First-principles data

When the bimolecular gas-phase insertion step SiH$_2$ + SiH$_2$Cl$_2$ → SiH$_3$SiHCl$_2$ is calculated with ωB97M-V//ωB97X-D3(BJ), the enthalpy of reaction at 298 K is -217.8 kJ mol⁻¹, the reaction free energy ΔG at 100 °C and 1 bar is -164.4 kJ mol⁻¹, the reaction free energy ΔG at 200 °C and 1 bar is -149.8 kJ mol⁻¹, the reaction free energy ΔG at 300 °C and 1 bar is -135.4 kJ mol⁻¹ and the reaction free energy ΔG at 400 °C and 1 bar is -121.1 kJ mol⁻¹.
When an O atom (bonded to 1 In and 2 Ga; 3.04 Å from the defect) at an O vacancy (charge 0; the missing O was bonded to 1 In and 2 Ga; nearest metals Ga at 1.6 Å, Ga at 1.9 Å, In at 2.0 Å, Ga at 3.2 Å and In at 3.2 Å) in amorphous indium gallium oxide with an atomic In:Ga ratio of 3:1 is calculated with r²SCAN (remark: not checked against measurements; a learned potential made the glass; with the core hole its sign may differ), the O 1s BE shift (initial state only) vs. mean O BE of the defect-free film is -0.16 eV and the O 1s binding energy shift without final-state effects, relative to the same atom in the absence of the defect is -0.03 eV.
We ran transition-state theory on optB88-vdW//r²SCAN+rVV10 on MoO2Cl2 adsorbed on a full inhibitor layer of pivalic acid (bound by tBuCOOH → C5H9O2* + ½ H2; 3.9 per nm²), less one molecule per cell, on bare TiN(100) surface (lateral cell area 1.78 nm², under 10 Pa of gas) (remark: not checked against measurements; it binds more strongly between the inhibitors; the adsorbed precursor is ionized, so this holds only at about one per cell; with estimated vibrations) and found that its log10 of the equilibrium site occupancy (fraction of sites) by the intact molecule at 400 °C, neglecting reactions is -7.4.
When C$_\text{i}$ diffusion in tetragonal dititanium nitride (space group #136) (in its equilibrium configuration C kicks out a host N atom and occupies its site) is calculated with r²SCAN (remark: not checked against measurements; the lowest interstitial has a host atom off its site, which may take a high barrier to reach; in the undisturbed crystal it would dissolve less, bind to vacancies much more strongly and perhaps move faster; reaching this path from the most stable site may cost more), the diffusion barrier along [001] without ZPE correction is 0.83 eV and the ZPE-corrected diffusion barrier along [001] is 0.81 eV.
When epitaxial Nb strained to the in-plane lattice of Ir(100) is calculated with GGA-PBEsol (remark: the same calculation in r2SCAN+rVV10 missed its lab check on wetting; the program warned about an electronic state), the cohesive energy per atom of the first monolayer on the substrate, including film–substrate bonding, vs. free atoms (positive = bound) is 8.27 eV.
We ran HSE06 on r²SCAN geometries on an O atom (bonded to 3 In and 1 Zn; 3.77 Å from the defect) at an O vacancy holding one H (charge +1; as H on metal; the missing O was bonded to 2 Ga and 1 Zn; nearest metals Ga at 1.8 Å, Ga at 2.0 Å, Zn at 2.7 Å, Zn at 2.9 Å and Zn at 3.2 Å) in amorphous InGaZnO$_4$ quenched at 3 K/ps (remark: such values missed their lab check; a learned potential made the glass; the sign means little, as η is near 1) and found that its ¹⁷O QCC (C_Q) is 2.47 MHz.
When Ga on Al's site in zinc-blende AlAs (space group F-43m) (neutral) is calculated with r²SCAN + T-matrix and Boltzmann transport (remark: this method missed its lab check), the n$_{defect}$ for a 10% reduction in κ$_L$ at 300 K is 1.1e+19 cm⁻³ and the n$_{defect}$ for a 50% reduction in κ$_L$ at 300 K is 1.6e+20 cm⁻³.
When a 3-atom W cluster on the β-Si$_3$N$_4$(10$\bar{1}$0) surface with NH$_2$ and NH groups at 4.5 and 4.5 per nm², respectively (unreacted on the surface) is calculated with rev-vdW-DF2 (remark: the same calculation in r2SCAN+rVV10 missed its lab check; may include a change of the surface itself; rests on an intact structure that is metastable against reacting with the surface; the flat form isn't level), the energy of the heaped or upright form less the flat-lying form is -0.67 eV.
When Co/Si-terminated CoSi(100) with one Si atom 0.6 Å below the surface replaced by Pt is calculated with r²SCAN+rVV10 on rescaled rev-vdW-DF2 geometries (remark: the same calculation in rev-vdW-DF2 missed its lab check on pure metals; the slab may have a lower magnetic state; the clean slab may be magnetic), the Pt-for-Si substitution energy vs. solid platinum and silicon is 1.73 eV.
We ran GGA-PBEsol on ZrO$_2$ with the monoclinic P21/c structure, Tm acceptors on 12.5% of the cation sublattice, O-site vacancies (3.12%) providing charge compensation (σ = 0, single SQS configuration, Zr$_{28}$Tm$_4$O$_{62}$) (remark: not checked against measurements) and found that its direction-averaged optical permittivity is 5.08.
When an O vacancy near the interface of m-HfO$_2$(001) on a-SiO$_2$ (2.2 Å into the amorphous SiO2 from interface 1, total charge 0, reaction: among the atoms of Si-Si + a free H atom, a step that breaks Si-Si and Si-O and forms Si-H) is calculated with r²SCAN (remark: one path at one site in one model; the start is hardly a minimum; not checked against measurements), the ΔE = E$_{final}$ − E$_{initial}$ is -1.32 eV.
We ran transition-state theory on PBEsol with r²SCAN+rVV10's prefactor on a single Ru adatom on Cu(110) under 3% of biaxial tension (remark: not checked against measurements; the adatom is metastable, as it's lower once it enters or rearranges the surface) and found that its single-path hopping rate in the second most favorable direction at 25 °C is 1.3e-19 s⁻¹, its single-path hopping rate in the second most favorable direction at 100 °C is 2.6e-13 s⁻¹, its single-path hopping rate in the second most favorable direction at 250 °C is 4.1e-06 s⁻¹ and its single-path hopping rate in the second most favorable direction at 400 °C is 0.039 s⁻¹.
When HfO$_2$ with the monoclinic P21/c structure, Mg acceptors on 3.12% of the cation sublattice, O-site vacancies (1.56%) providing charge compensation (epitaxial constraint: polar phase (001), biaxial strain -3%, orientation of lowest energy for this phase, 1 SQS, Hf$_{31}$MgO$_{63}$) is calculated with r²SCAN+rVV10, the effective coordination number (ECN) of Mg is 5.7, the mean bond length at Mg sites is 2.082 Å, the effective coordination number (ECN) of Hf is 6.5, the mean bond length at Hf sites is 2.095 Å, the effective coordination number (ECN) of O is 3.4 and the mean bond length at O sites is 2.095 Å.
We ran r²SCAN+rVV10 on CH2 adsorbed on a free monolayer of MoS2 (coverage 0.72 per nm², intact) and found that its shortest interfacial C-S bond, adsorbate C to substrate S is 1.64 Å and its maximum change in C–H bond length upon adsorption is 0.003 Å.
We ran GGA-PBEsol on heazlewoodite (nickel subsulphide) (crystal structure from r2SCAN) and found that its ρ₀λ product along a (constant mean free path approximation) is 19.5 ×10⁻¹⁶ Ω m², its product of bulk resistivity and electron mean free path for current along c, with constant mean free path is 18.2 ×10⁻¹⁶ Ω m² and its product of bulk resistivity and electron mean free path ρ$_{0λ}$ (constant λ, conductivity averaged over directions) is 19.1 ×10⁻¹⁶ Ω m².
We ran rev-vdW-DF2 on a stack of α-In2Se3-type In2S3 (fourfold side up), α-In2Se3-type In2S3 (fourfold side down) and α-In2Se3-type In2S3 (fourfold side up) (bottom to top) in AcBbA BcCaB CbAaC stacking (atomic planes listed from the bottom, A/B/C for anions and a/b/c for cations) (remark: not checked against measurements) and found that its interlayer distance between the facing atomic planes of layers 1 and 2 from the bottom is 2.958 Å and its interlayer distance between the facing atomic planes of layers 2 and 3 from the bottom is 2.892 Å.
We ran RPBE//r²SCAN+rVV10 on the removal of one surface atom as SiF4(g) on Si(111) with one H on every top Si atom after H→F exchange of 7.8 per nm² (1.15 nm^2 surface supercell) (remark: not checked against measurements; an upper bound) and found that its removal energy at the easiest site found, with any ligands taken from the surface is 3.88 eV.
We ran CCSD(T)//ωB97X-D3(BJ) on the gas-phase dissociative ionization e⁻ + ZnHCl → ZnCl⁺ + H + 2 e⁻ (remark: not checked against measurements) and found that its 0 K thermochemical threshold energy is 12.30 eV.
When a defect pair of the oxygen vacancy and a chlorine substitutional on oxygen in bixbyite yttrium(III) oxide (in the most stable geometry along its diffusion pathway) is calculated with GGA-PBEsol (remark: a rival form or path lies close; not checked against measurements), the lowest of the three principal elastic dipole components, charge +3, Fermi level pinned to the VBM (positive = lattice dilation) is 6.3 eV, the P$_2$ (principal elastic dipole components ordered P$_1$ ≤ P$_2$ ≤ P$_3$, positive = expansive), q = +3, E$_F$ = E$_{VBM}$ is 14.4 eV and the P$_1$ in the +3 charge state for E$_F$ = E$_v$ (elastic dipole principal values ordered P$_1$ ≥ P$_2$ ≥ P$_3$, positive for dilatation of the crystal) is 17.1 eV.
When the dissociation of adsorbed NiF into adsorbed Ni and adsorbed F on Ni/Si-terminated NiSi(111) is calculated with harmonic transition-state theory on rev-vdW-DF2 (remark: this method missed its lab check on barriers; a bond is so stretched that an adsorbate may be little more than its pieces; no saddle was found on the path), the log10(k$_f$/s⁻¹) at 200 °C is 13.0, the log10(k$_f$/s⁻¹) at 300 °C is 13.1 and the log10(k$_f$/s⁻¹) at 400 °C is 13.1.
We ran r²SCAN+rVV10 on Pb adatom on a free-standing 1H-WS$_2$ monolayer with a V_S2 column vacancy (top and bottom S of the same column missing) (at the relaxed adatom position) and found that its Pb Bader charge is 0.60 e, its m$_{Hirshfeld}$(Pb) is 0.00 μ_B, its total spin magnetic moment is 0 μ_B and its shortest Pb–W interatomic distance is 3.04 Å.
We ran transition-state theory on HSE06-D3(BJ)//r²SCAN+rVV10 on the reaction O-H* + Ru(EtCp)2 → O-Ru(EtCp)* + EtCpH (Ru(EtCp)2 = bis(ethylcyclopentadienyl)ruthenium) at a full inhibitor layer of octylphosphonic acid (bound by OctPO3H2 + OH* → PC8H18O3* + H2O; 0.7 per nm²) on methylated a-SiO$_2$ (SiOCH model) with 2.8 Si-CH$_3$ and 1.4 OH per nm² (lateral cell area 1.45 nm², under 10 Pa of gas) (remark: not checked against measurements; one patch of a glass that a learned potential made; the slab may have a lower form; with estimated vibrations) and found that its log10 of the net turnover frequency in s⁻¹ at 150 °C, neglecting competing reactions is -23.0, its log10 of the net turnover frequency in s⁻¹ at 250 °C, neglecting competing reactions is -17.9 and its log10 of the net turnover frequency in s⁻¹ at 350 °C, neglecting competing reactions is -14.7.
We ran r²SCAN on cubic indium(III) phosphide (space group #216) (sheared along [11$\bar{2}$] on (111), cell otherwise free to relax) and found that its change in volume when sheared to 21% strain is -1.5 %, its change in volume when sheared to 24.5% strain is -2.0 %, its change in volume when sheared to 28% strain is -2.7 %, its change in volume when sheared to 31.5% strain is -3.4 %, its change in volume when sheared to 35% strain is -4.2 % and its change in volume when sheared to 38.5% strain is -5.2 %.
We ran r²SCAN on the C11b MoSi2(110) / 4 atomic planes of hcp Ti(0001) / C11b MoSi2(110) junction (bottom-to-top order, 3:7:3 commensurate interface supercell (surface cells per layer), max. strain 0.6%, layer-to-layer twist of close-packed rows 19°, then 19°) (remark: an idealized interface) and found that its interlayer spacing (between the Ti and the upper MoSi2) is 2.30 Å, its shortest Ti-Si nearest-neighbor distance between the Ti film and the top MoSi$_2$ is 2.44 Å and its shortest Ti-Mo nearest-neighbor distance between the Ti film and the top MoSi$_2$ is 2.61 Å.
We ran ωB97M-V/SMD//B3LYP-D4 on the H$_2$SO$_4$-promoted aqueous-phase hydrolysis of the Si-O linkage in the Si(OH)$_2$F-OSiH$_3$ cluster representing SiO$_2$ (with 3 extra water molecules treated explicitly, 1 mol L⁻¹ preassembled etchant, via an associative pathway) (remark: this method missed its lab check) and found that its Gibbs free energy of the reactant complex relative to the separated reactants at 25 °C is 20.6 kJ mol⁻¹, its free energy of the Si–O bond-forming transition state TS1 relative to the isolated reactants at 25 °C is 51.7 kJ mol⁻¹, its ΔG for forming the first intermediate, an adduct, from the separate reactants at 25 °C is 40.9 kJ mol⁻¹, its Gibbs free energy change from the isolated reactants to the second transition state (hydrogen transfer) at 25 °C is 62.1 kJ mol⁻¹, its Gibbs free energy of the second intermediate (adduct) relative to the separated reactants at 25 °C is 61.1 kJ mol⁻¹ and its Gibbs energy of the third reaction intermediate (adduct) minus the summed Gibbs energies of the individual reactants at 25 °C is 60.7 kJ mol⁻¹.
We ran rev-vdW-DF2 on Mg in place of one Si atom in the top plane of the Si-terminated NbSi2(10-12) surface and found that its Mg height above the topmost atoms of the clean surface is 0.63 Å, its Mg displacement from the ideal lattice site is 0.70 Å, its nearest Mg–Si separation is 2.87 Å, its nearest Mg–Nb separation is 2.89 Å, its Bader charge of the magnesium atom is 0.95 e and its maximum displacement of the host atoms is 0.07 Å.
When PCl$_3$ on hydroxylated α-Al$_2$O$_3$(0001) with 15.3 bridging OH per nm² (molecularly adsorbed at 0.73 per nm²) is calculated with rev-vdW-DF2//r²SCAN+rVV10 (remark: not checked against measurements; at best metastable, as a reacted form is lower in r2SCAN+rVV10), the adsorption energy, defined as E(adsorbate/surface) − E(surface) − E(free adsorbate) is -0.55 eV.
We ran PBE0-D3(BJ)//ωB97X-D3(BJ) on the gas-phase dissociative ionization e⁻ + WOCl4(SMe2) → WCl4(SMe2) + O⁺ + 2 e⁻ (remark: not checked against measurements) and found that its 0 K thermochemical threshold energy is 19.35 eV.
We ran HSE on near-interfacial V_O in an amorphous HfO$_2$/Al$_2$O$_3$ bilayer, both layers amorphous (interface 2, depth 0.5 Å into a-HfO$_2$, CN(Al) = 1, CN(Hf) = 3) (remark: one site in one model; shallow levels aren't counted; a lower structure may be missing) and found that its thermodynamically stable charge state with E$_F$ at the valence band maximum of amorphous HfO$_2$ is 2 e and its stable charge state with the Fermi level at the conduction band minimum of a-HfO$_2$ is -2 e.
When a sodium substitutional on gallium in α-gallium(III) nitride (charge 0, spin 1, about Cs symmetry, nucleus: Ga with 4 N at 1.93 to 1.94 Å, 1.94 Å from the atom with the most spin, mean of 2 alike, the lower in isotropic coupling's size of 2 such) is calculated with DD-PBE0 on HSE06 geometries, the ⁶⁹Ga nuclear quadrupole coupling eQV_zz/h is 14.7 MHz and the Voronoi spin population of the atom is -0.006 electrons.
When bis(cyclopentadienyl)dimethylhafnium adsorbed on a full inhibitor layer of trimethoxy(propyl)silane (bound by Si(nPr)(OMe)3 → SiC5H13O2* + CH2O* + ½ H2; 2.0 per nm²) on clean tungsten (110) surface (simulation cell cross-section 1.48 nm²) is calculated with r²SCAN+rVV10 (remark: not checked against measurements), the molecular ΔE$_{ads}$ (negative for binding) is -0.81 eV.
When the silicon vacancy in 4H-silicon carbide (4H, k site of the Si sublattice, charge state -3 with S = 1/2, near-Cs symmetry) is calculated with r²SCAN on HSE06 geometries, the net unpaired spin on all carbon atoms combined is 0.97 electrons and the net unpaired spin on all silicon atoms combined is 0.03 electrons.